Computed values

crystal & symmetry & case & functional & remark & result \\
\hline
gas-phase reaction Al(NH2)(NMe2)2 → Al(NH2)(NMe2) + NMe2 & - & - & a collision-limit estimate on r2SCAN-D4//PBE0-D3(BJ) & not checked against measurements & upper-limit estimate of log10(k$_∞$ / s⁻¹) at T = 200 °C -18.6; upper-limit estimate of log10(k$_∞$ / s⁻¹) at T = 300 °C -11.9; upper-limit estimate of log10(k$_∞$ / s⁻¹) at T = 400 °C -7.2 \\
layered hexagonal (held flat) AlN with compensating vacancies on 4.17% of the cation sites and compensating vacancies on 4.17% of the N sites & - & no applied stress or strain, modeled with an Al$_{46}$N$_{46}$ cell & HSE06 on r2SCAN+rVV10 geometries & not checked against measurements & valence-band-edge shift from the wurtzite phase, referenced to the anions 0.09 eV; ΔE$_c$ relative to wurtzite (anion-aligned) 0.12 eV \\
pristine surface of amorphous InGaZnO$_4$ & - & surface Zn atom (bonded to 3 O, and to F of the adsorbate; 1.5 Å below the adsorbate-free surface's top heavy atom) beside intact adsorbed MoF6, adsorbate coverage of 0.86 per nm² & PBEsol ΔSCF on r2SCAN+rVV10 geometries & its lab check passed, but had no case like this; one small patch, and a learned potential made the glass; partly dissociated, with a bond stretched by over 18%; its calibration, in a metal, may not carry over; a bond of the surface opens & Zn 2p3/2 binding energy (referenced to the vacuum level of the adsorbate-free surface, calibrated to one measured line) 1027.38 eV \\
MnP-type tungsten phosphide & No. 62 & r2SCAN-relaxed structure, b < a < c & r2SCAN + spin-orbit coupling & - & ρλ along the a axis at constant λ 13.5 ×10⁻¹⁶ Ω m²; ρ₀λ product along b (constant mean free path approximation) 16.3 ×10⁻¹⁶ Ω m²; ρλ along the c axis at constant λ 29.1 ×10⁻¹⁶ Ω m²; resistivity-mean free path product ρλ in the constant-λ approximation (from the orientationally averaged conductivity) 17.7 ×10⁻¹⁶ Ω m² \\
gas-phase reaction Ge(NMe2) → Ge + NMe2 & - & - & a collision-limit estimate on ωB97M-V//PBE0-D3(BJ) & not checked against measurements & upper-limit estimate of log10(k$_∞$ / s⁻¹) at T = 200 °C -16.5; upper-limit estimate of log10(k$_∞$ / s⁻¹) at T = 300 °C -10.7; upper-limit estimate of log10(k$_∞$ / s⁻¹) at T = 400 °C -6.7 \\
Y,Ce-codoped t-HfO$_2$ (P42/nmc) with 12.5% Y and 6.25% Ce on the cation sublattice and 3.12% of O sites vacant for charge compensation & - & fully relaxed, single Hf$_{26}$Y$_4$Ce$_2$O$_{62}$ SQS & r2SCAN+rVV10 & the tetragonal cell is distorted, and is tetragonal only on average & mean net Bader charge of Y 2.26 e; mean net Bader charge of Hf 2.73 e; mean net Bader charge of Ce 2.41 e; mean net Bader charge of O -1.37 e \\
N_O defect in amorphous In$_2$O$_3$ & - & average over sites, Fermi energy at the conduction band bottom, with respect to ½N$_2$ and ½O$_2$ & HSE06 hybrid DFT & a learned potential made the glass; not checked against measurements, and a related check on crystals missed; a single hole may be bound too weakly & formation energy of the defect in the 0 charge state 4.72 eV \\
the gas-phase dissociative ionization e⁻ + BCl2(SMe) → BCl2 + SMe⁺ + 2 e⁻ & - & - & CCSD(T)//ωB97X-D3(BJ) & not checked against measurements & 0 K thermochemical limit for the reaction 13.65 eV \\
cluster of 5 Ru atoms on Ru(0001) & - & lowest-lying isomer found, unreacted with the support & RPBE & the same calculation in r2SCAN+rVV10 missed its lab check; a larger cell may hold a lower, longer shape & energy to remove one atom from the cluster as an isolated adatom 0.79 eV \\
Al2O3 & R-3c & corundum-type structure, in uniaxial strain normal to (10-10), lateral lattice held & HSE06 on r2SCAN geometries & not checked against measurements & ideal strength under uniaxial strain (estimated at the r2SCAN peak strain) 37.6 GPa \\
Mo (bcc) sigma-5 (310)[001] symmetric tilt boundary containing H & - & one solute per 0.78 nm² of boundary area & RPBE & only its sign in r2SCAN was checked against measurements & ΔW$_{sep}$ per solute atom (Rice-Wang), solute at the most stable site of either fracture surface, negative for embrittlement -0.57 eV \\
gas-phase dissociative ionization e⁻ + AlMe2Cl → AlMe2 + Cl⁺ + 2 e⁻ & - & - & ωB97M-V//ωB97X-D3(BJ) & not checked against measurements & 0 K thermochemical limit for the reaction 18.36 eV \\
zinc-blende aluminum arsenide & - & nickel at an interstitial site, neutral charge state & HSE06 (partly with r2SCAN force constants) + T-matrix and Boltzmann transport & the same calculation in r2SCAN missed its lab check; rough, as an atom is too loosely held to be harmonic & κ$_{lat}$(300 K) at a defect concentration of 1×10¹⁷ cm⁻³ 99.8 W m-1 K-1; lattice thermal conductivity (LTC) with 1 × 10^18 defects/cm^3 at T = 300 K 97.0 W m-1 K-1; lattice heat conductivity for 1 × 10¹⁹ defects per cubic centimeter at 300 K 78.2 W m-1 K-1; lattice heat conductivity for 1 × 10²⁰ defects per cubic centimetre at 300 K 37.3 W m-1 K-1; lattice part of the thermal conductivity at 300 K with 1 × 10²¹ defects per cm³ 14.1 W m-1 K-1 \\
β-Si3N4(0001) with 6.0 NH2 and 6.0 NH per nm² & - & Ti atom (in C4H14N3Ti; bonded to 3 N, and to N of the surface) of the adsorbed product of the step N-Ti(NMe2)3* + NH3 → N-Ti(NH2)(NMe2)2* + HNMe2 (earlier: Ti(NMe2)4 binds at N-H and loses NMe2 as HNMe2), coverage 0.67 per nm² & r2SCAN ΔSCF on r2SCAN+rVV10 geometries & its lab check passed, but had no case like this; its calibration, in a metal, may not carry over; the product may have lower forms; less sure, as electrons probably drifted into a level that the hole pulls down; less sure for a transition metal in a compound & Ti 2p3/2 binding energy (referenced to the vacuum level of the adsorbate-free surface, calibrated to one measured line) 460.02 eV \\
step in which adsorbed CHCC(C)CHCHC and adsorbed O react to give adsorbed CCHCHC(C)CC and adsorbed OH on Ir(211) & - & - & harmonic transition-state theory on optB88-vdW//rev-vdW-DF2 & the same calculation in rev-vdW-DF2 missed its lab check on barriers & log10 of the forward rate constant in s⁻¹ at 200 °C, per site at unit coverages -3.9; log10 of the forward rate constant in s⁻¹ at 300 °C, per site at unit coverages -0.9; log10 of the forward rate constant in s⁻¹ at 400 °C, per site at unit coverages 1.1; common logarithm of the rate constant of the back reaction in s⁻¹ per site, at 300 °C and unit coverages 1.8 \\
the reaction Mo(OH)* → MoO* + H* on Si-terminated Mo3Si(110) & - & - & RPBE//rev-vdW-DF2 & the barrier may be too low, as DFT didn't follow the whole path & E$_{TS}$ − E$_{IS}$, with the adsorbed reactant as initial state 1.41 eV \\
polar orthorhombic HfO$_2$ (space group 29) with cation-site Mg at 3.12% and compensating O vacancies on 1.56% of the O sublattice & - & (111) film with ε$_{xx}$ = ε$_{yy}$ = -3% in the film plane, one Hf$_{31}$MgO$_{63}$ SQS supercell, homogeneous reversal via space group Pbcm, O atoms traversing the cation planes & r2SCAN+rVV10 & - & volume per cation at the transition state 31.57 Å³; calculated energy gap (at the transition state) 4.05 eV \\
amorphous SiO$_2$ network & - & reaction Si-O + CH3OH → Si-OCH3 + H-O of one molecule with one Si-O bond, lowest value found among bonds of this type & r2SCAN on r2SCAN+rVV10 geometries & the same calculation in r2SCAN+rVV10 missed its lab check on reaction energies; a learned potential made the glass & energy of reaction from the separated gas molecule and glass, negative when energetically favored -0.68 eV \\
free-standing 2H-MoTe$_2$ monolayer with Mn at the Mo site & - & - & dielectric-dependent range-separated hybrid r2SCAN & the defect holds the carrier little better than the perfect sheet does; such values missed their lab check & (1−/2−) charge transition level above the VBM 1.95 eV; (1−/2−) charge transition level below the CBM -0.05 eV; (-1/-2) transition level referenced to vacuum -3.45 eV \\
H-passivated Si(110) with a single H bonded to every outermost Si atom & - & (dimethylamino)trimethylsilane adsorbed, in-plane cell area 1.25 nm² & ωB97M-V//r2SCAN+rVV10 & not checked against measurements & molecular adsorption energy (negative if bound) -0.53 eV \\
amorphous oxide of In and Zn in the atomic ratio 1:1 & - & O atom (neighbours Zn at 1.90 Å (which has 4 O), Zn at 2.04 Å (4 O), In at 2.11 Å (6 O), In at 2.21 Å (6 O)), no defects, quench #1 & HSE06 ΔSCF on r2SCAN geometries & not checked against measurements; a learned potential made the glass & O 1s core-level binding energy shift relative to the O average in the defect-free film -0.01 eV \\
gas-phase dissociative electron attachment e⁻ + acnac → CH3C(O)CHC(CH3)N⁻ + CH3 & - & parent molecule: the neutral radical of the 4-methylamino-3-penten-2-onato ligand & PBE0-D3(BJ)//ωB97X-D3(BJ) & not checked against measurements & 0 K thermochemical limit for the reaction 0.84 eV \\
Cl-terminated ($\bar{1}$11) surface of monoclinic HfO$_2$ with 9.2 Cl atoms per nm² & - & reaction Hf* + 4 Cl* + 2 Htfac(g) → Hf vacancy + HfCl2(tfac)2(g) + 2 HCl(g) (tfac = trifluoroacetylacetonate) at a top Hf atom (originally bonded to 4 O and 3 Cl), 1.31 nm² slab cell & ωB97M-V//r2SCAN+rVV10 & r2SCAN+rVV10 missed its lab check on which materials etch; includes the strain of a crowded layer; may include a rearrangement of the surface & overall reaction energy per atom removed 0.69 eV \\
polar orthorhombic ZrO$_2$ (space group 29) with cation-site Mg at 9.38% and compensating O vacancies on 4.69% of the O sublattice & - & fully relaxed, single Zr$_{29}$Mg$_3$O$_{61}$ SQS & HSE06 on r2SCAN+rVV10 geometries & not checked against measurements; a more distorted form of the stress-free polar phase is lower & calculated energy gap (counting any defect levels) 5.10 eV \\